Q: What does rev-vdW-DF2 give for SiClOC(CH3)(CHC(CH3)(O)) adsorbed on Si-terminated MnP-type RhSi(011) (axes b < a < c)?
A: The d(Si–Cl) in the adsorbate is 2.10 Å.